DFT results

At the HSE06 on r²SCAN geometries level, an O atom (neighbours In at 2.08 Å (which has 5 O), Zn at 2.11 Å (4 O), In at 2.20 Å (5 O), In at 2.36 Å (6 O); 2.85 Å from the defect) at an O vacancy (charge 0; the missing O was bonded to 2 In and 1 Zn; nearest metals Zn at 1.7 Å, In at 2.1 Å, In at 2.5 Å, Zn at 2.7 Å and In at 3.0 Å) in amorphous In-Zn mixed oxide with a molar In-to-Zn ratio of 5:1 (remark: such values missed their lab check; a learned potential made the glass; it may ionize in a larger cell) shows an electric quadrupole coupling constant C_Q of the O-17 nucleus of 3.71 MHz and an EFG asymmetry parameter η of 0.67.

According to LAK on r²SCAN geometries, an O atom (bonded to 3 Ga; 3.27 Å from the defect) at interstitial H (charge +1; as a hydroxyl; nearest metals Ga at 2.3 Å, Ga at 2.4 Å, Ga at 2.7 Å, Ga at 2.9 Å and Ga at 3.0 Å) in amorphous Ga-Zn mixed oxide with a molar Ga-to-Zn ratio of 5:1 (remark: such values missed their lab check; a learned potential made the glass) has an electric quadrupole coupling constant C_Q of the O-17 nucleus of 5.48 MHz.

According to DFT-r2SCAN, an O atom (of a hydroxyl; neighbours Zn at 1.95 Å (which has 4 O), Zn at 2.03 Å (5 O), In at 2.40 Å (5 O); H at 0.970 Å; 0.97 Å from the defect) at interstitial H (charge -1; as a hydroxyl; nearest metals Zn at 2.5 Å, Zn at 2.5 Å, In at 2.7 Å, Ga at 2.7 Å and Zn at 3.2 Å) in amorphous In-Ga-Zn oxide (In:Ga:Zn = 2:1:3) (remark: such values missed their lab check; a learned potential made the glass; it may ionize in a larger cell; metals trap two of the electrons, and in HSE06 such forms are almost never as stable as charge +1) has an electric quadrupole coupling constant C_Q of the O-17 nucleus of -6.08 MHz and an EFG asymmetry parameter η of 0.58.

According to LAK on r²SCAN geometries, an O atom (bonded to 1 In and 2 Ga; 3.06 Å from the defect) at interstitial H (charge -1; as a hydroxyl; nearest metals Ga at 2.3 Å, Ga at 2.4 Å, Ga at 2.6 Å, Ga at 2.7 Å and Ga at 2.8 Å) in amorphous In-Ga-Zn-O (In:Ga:Zn = 1:4:1) (remark: such values missed their lab check; a learned potential made the glass; metals trap two of the electrons, and in HSE06 such forms are almost never as stable as charge +1; includes a lasting rearrangement of the glass) has an electric quadrupole coupling constant C_Q of the O-17 nucleus of 4.30 MHz.

According to DFT-r2SCAN, an O atom (bonded to 3 Ga and 1 Zn at 1.89 to 2.08 Å) in amorphous Ga-Zn mixed oxide with a molar Ga-to-Zn ratio of 2:1 (non-defective cell, melt-quench realization 5) (remark: such values missed their lab check; a learned potential made the glass) has an electric quadrupole coupling constant C_Q of the O-17 nucleus of -1.73 MHz and an EFG asymmetry parameter η of 0.83.

At the DFT-r2SCAN level, an O atom (bonded to 1 In and 3 Ga at 1.95 to 2.34 Å) in amorphous In-Ga oxide (In:Ga = 2:1) (defect-free, quenched sample 3) (remark: such values missed their lab check; a learned potential made the glass; the sign means little, as η is near 1) shows an electric quadrupole coupling constant C_Q of the O-17 nucleus of -2.21 MHz and an EFG asymmetry parameter η of 0.98.